Computed values

We ran scalar-relativistic Hartree-Fock on an isolated pair of neutral Al and Ca atoms (lowest electronic state found, head-on collision, by centre-of-mass energy) (remark: not checked against measurements) and found that its distance of closest approach (at 1 eV) is 2.379 Å, its distance of closest approach (at 3 eV) is 2.053 Å, its distance of closest approach (at 10 eV) is 1.625 Å, its distance of closest approach (at 30 eV) is 1.273 Å, its distance of closest approach (at 100 eV) is 0.949 Å and its distance of closest approach (at 300 eV) is 0.650 Å.
When SiH4 adsorbed on β-Si3N4(0001) with 6.0 Si-H and 6.0 NH per nm² (coverage 0.67 per nm², intact) is calculated with rev-vdW-DF2//r²SCAN+rVV10 (remark: not checked against measurements), the adsorption energy (negative if bound) is -0.21 eV.
We ran ωB97M-V/C-PCM//B3LYP-D4 on the aqueous cleavage of the Si-O bond of Si(OSiH3)F2-OSiH3 (a cluster model of SiO2) by water (helped by acetic acid) (3 additional explicit water molecules, 1 M etchant, associative mechanism) (remark: this method missed its lab check) and found that its Gibbs energy of the reactant complex relative to the separated reactants (25 °C) is 37.2 kJ/mol, its Gibbs energy of the first transition state relative to the separated reactants (Si-O forms, 25 °C) is 49.1 kJ/mol, its Gibbs energy of the first intermediate relative to the separated reactants (adduct, 25 °C) is 31.7 kJ/mol, its Gibbs energy of the second transition state relative to the separated reactants (2 H transfers, 25 °C) is 57.1 kJ/mol, its Gibbs energy of the second intermediate relative to the separated reactants (adduct, 25 °C) is 44.3 kJ/mol and its Gibbs energy of the third transition state relative to the separated reactants (H transfer, 25 °C) is 56.5 kJ/mol.
We ran HSE06 ΔSCF on r²SCAN geometries on a Zn atom (neighbours O at 1.93, 1.98, 2.04 and 2.09 Å; nearest metal Ga at 2.99 Å; 2.55 Å from the defect) at interstitial H (charge +1; as a hydroxyl; nearest metals Zn at 2.4 Å, In at 2.5 Å, Zn at 2.6 Å, Ga at 3.3 Å and Ga at 3.7 Å) in amorphous InGaZnO4 of low density (4.75 g/cm³) (remark: not checked against measurements; a learned potential made the glass; without the cell's charged background, about 0.2 eV higher per unit of positive charge) and found that its core-level Zn 2p binding-energy shift (relative to its element's mean in the defect-free film) is 0.01 eV.
When a Zn atom (bonded to 4 O at 1.91 to 2.15 Å) in amorphous indium gallium zinc oxide with an atomic ratio of In:Ga:Zn = 1:3:6 (undefected host, quenched structure no. 2) is calculated with DFT-r2SCAN (remark: such values missed their lab check; a learned potential made the glass), the quadrupole coupling C_Q of ⁶⁷Zn is 48.5 MHz and the field-gradient asymmetry η is 0.48.
We ran ωB97X-D3(BJ) on gaseous Si(CH2SiMe3)F3⁺ (doublet, cation of: trifluoro(trimethylsilylmethyl)silane) and found that its Si-C distance (center to ligand) is 1.844 Å, its shortest Si-F distance (center to ligand) is 1.566 Å, its longest Si-F distance (center to ligand) is 1.587 Å, its smallest C-Si-F angle (at the central atom) is 108 degrees, its largest C-Si-F angle (at the central atom) is 112 degrees and its smallest F-Si-F angle (at the central atom) is 108 degrees.
When the gas-phase dissociation Ge(dmamp)2 → Ge(dmamp) + dmamp (dmamp: 1-dimethylamino-2-methyl-2-propoxo) is calculated with B2GP-PLYP-D3(BJ)//ωB97X-D3(BJ) (remark: not checked against measurements), the bond dissociation energy at 0 K is 4.30 eV.
We ran DFT-PBEsol on a single Zn adatom on H-terminated Si(111) (one H per surface Si atom) (remark: the same calculation in r2SCAN+rVV10 missed its lab check on barriers) and found that its hopping diffusion barrier in the easiest direction is 0.021 eV.